Formula; Space group; Method; Remark; Energy of mixing from W2S3Se and Re2S3Se in the P3m1 structure [meV/atom]
ReW3S6Se2; P3m1; PBE; doubtful: it includes the strain energy of another functional's geometry; 9.771